{"formula": "C-substituted AlAs (F-43m, Al-site dopant fraction 6.25%, dopant concentration 1.4×10²¹ cm⁻³)", "case": "neutral dopants in a periodic supercell, undoped r2SCAN lattice parameters, without SOC", "xc": "HSE06 on r2SCAN geometries", "remark": "not checked against measurements", "proportion of the CBM wavefunction residing on C [%]": 5.9, "minority-spin CBM minus majority-spin CBM [eV]": 0.058}